With HSE06, we obtain for FeAg2GdO4 (space group P-3m1) a calculated energy gap of 2.39 eV. With HSE06, we obtain for NpAuAg2Cl8 (space group P-1) a calculated energy gap of 1.57 eV. Calculations on Mn4MgS8 (space group F-43m) with HSE06 yield a calculated energy gap of 0.00 eV. Calculations on Ca7SBr12 (space group R-3) with HSE06 yield a calculated energy gap of 5.48 eV.